DFT results

Formula; Case; Method; Remark; Result
non-crystalline In-Zn oxide of metal composition In:Zn = 1:1; "O atom (bonded to 1 In and 2 Zn; 2.95 Å from the defect) at interstitial H (charge -1; as H on metal; nearest metals In at 1.8 Å, Zn at 2.6 Å, In at 3.1 Å, Zn at 3.1 Å and Zn at 3.1 Å)"; DFT (r2SCAN); "such values missed their lab check; a learned potential made the glass; usually not the lowest form at this charge"; "oxygen-17 quadrupolar coupling C_Q 4.00 MHz; quadrupole asymmetry parameter η 0.32"
amorphous 1:4:1 indium-gallium-zinc oxide; "O atom (bonded to 1 In and 2 Ga; 3.35 Å from the defect) at interstitial H (charge +1; as a hydroxyl; nearest metals Ga at 2.3 Å, In at 2.8 Å, Ga at 3.0 Å, Zn at 3.1 Å and Ga at 3.2 Å)"; DFT (r2SCAN); "such values missed their lab check; a learned potential made the glass; includes a lasting rearrangement of the glass"; "oxygen-17 quadrupolar coupling C_Q 5.27 MHz; quadrupole asymmetry parameter η 0.38"
amorphous In-Ga oxide (In:Ga = 3:1); "O atom (bonded to 2 In and 1 Ga; 2.73 Å from the defect) at an O vacancy (charge +2; the missing O was bonded to 3 In; nearest metals In at 2.5 Å, In at 2.6 Å, In at 2.9 Å, Ga at 3.1 Å and In at 3.2 Å)"; HSE06 on r2SCAN geometries; "such values missed their lab check; a learned potential made the glass; includes a lasting rearrangement of the glass"; oxygen-17 quadrupolar coupling C_Q 6.14 MHz
non-crystalline In-Zn oxide of metal composition In:Zn = 1:3; O atom (bonded to 1 In and 2 Zn at 1.97 to 2.10 Å), pristine, quenched model 5; r2SCAN with semicore states; "such values missed their lab check; a learned potential made the glass; the sign means little, as η is near 1"; oxygen-17 quadrupolar coupling C_Q -2.13 MHz
non-crystalline In-Ga oxide of metal composition In:Ga = 1:5; "O atom (bonded to 3 Ga; 3.14 Å from the defect) at interstitial H (charge +1; as a hydroxyl; nearest metals Ga at 2.3 Å, Ga at 2.5 Å, Ga at 2.6 Å, Ga at 2.7 Å and Ga at 2.9 Å)"; LAK on r2SCAN geometries; "such values missed their lab check; a learned potential made the glass"; oxygen-17 quadrupolar coupling C_Q 4.68 MHz
amorphous Ga2O3; "O atom (bonded to 3 Ga; 2.42 Å from the defect) at an O vacancy with one H 2.9 Å away (charge -1; as H on metal; the missing O was bonded to 3 Ga; the metals nearest to the vacant site are Ga at 1.3 Å, Ga at 1.6 Å, Ga at 2.6 Å, Ga at 3.5 Å and Ga at 3.5 Å)"; DFT (r2SCAN); "such values missed their lab check; a learned potential made the glass; metals trap two of the electrons"; "oxygen-17 quadrupolar coupling C_Q 5.97 MHz; quadrupole asymmetry parameter η 0.54"
non-crystalline In-Ga oxide of metal composition In:Ga = 1:2; "O atom (bonded to 1 In and 2 Ga; 3.31 Å from the defect) at an O vacancy (charge +2; the missing O was bonded to 1 In and 2 Ga; nearest metals In at 2.1 Å, Ga at 2.2 Å, Ga at 2.4 Å, Ga at 3.0 Å and Ga at 3.7 Å)"; HSE06 on r2SCAN geometries; "such values missed their lab check; a learned potential made the glass; includes a lasting rearrangement of the glass"; oxygen-17 quadrupolar coupling C_Q 4.82 MHz
amorphous 5:1:3 indium-gallium-zinc oxide; "O atom (bonded to 2 In and 2 Zn; 3.37 Å from the defect) at interstitial H (charge +1; as a hydroxyl; nearest metals Zn at 2.4 Å, Zn at 2.5 Å, Zn at 2.5 Å, In at 2.6 Å and In at 2.7 Å)"; HSE06 on r2SCAN geometries; "such values missed their lab check; a learned potential made the glass; the structure isn't a minimum in HSE06; includes a lasting rearrangement of the glass; the sign means little, as η is near 1"; oxygen-17 quadrupolar coupling C_Q 2.36 MHz
non-crystalline Ga-Zn oxide of metal composition Ga:Zn = 1:5; O atom (bonded to 4 Zn at 1.94 to 2.12 Å), pristine, quenched model 7; r2SCAN with semicore states; "such values missed their lab check; a learned potential made the glass"; oxygen-17 quadrupolar coupling C_Q -2.41 MHz
amorphous 2:1:2 indium-gallium-zinc oxide; O atom (bonded to 2 In, 1 Ga and 1 Zn at 2.01 to 2.27 Å), pristine, quenched model 5; r2SCAN with semicore states; "such values missed their lab check; a learned potential made the glass; the sign means little, as η is near 1"; oxygen-17 quadrupolar coupling C_Q -1.96 MHz
amorphous In-Ga-Zn oxide (In:Ga:Zn = 1:2:1); "O atom (neighbours Ga at 1.82 Å (which has 4 O), Ga at 1.85 Å (4 O), In at 2.30 Å (4 O); 3.62 Å from the defect) at an O vacancy (charge 0; the missing O was bonded to 1 In and 3 Ga; nearest metals Ga at 1.4 Å, In at 2.0 Å, Ga at 2.3 Å, Ga at 2.6 Å and Ga at 3.5 Å)"; DFT (r2SCAN); "such values missed their lab check; a learned potential made the glass"; "oxygen-17 quadrupolar coupling C_Q 5.78 MHz; quadrupole asymmetry parameter η 0.72"
non-crystalline In-Zn oxide of metal composition In:Zn = 1:2; "O atom (neighbours Zn at 2.02 Å (which has 4 O), Zn at 2.02 Å (4 O), Zn at 2.05 Å (4 O), In at 2.15 Å (5 O); 1.66 Å from the defect) at an O vacancy (charge +2; the missing O was bonded to 1 In and 3 Zn; nearest metals Zn at 1.8 Å, In at 2.5 Å, Zn at 2.5 Å, Zn at 2.6 Å and In at 3.3 Å)"; LAK on r2SCAN geometries; "such values missed their lab check; a learned potential made the glass; includes a lasting rearrangement of the glass"; "oxygen-17 quadrupolar coupling C_Q -2.75 MHz; quadrupole asymmetry parameter η 0.63"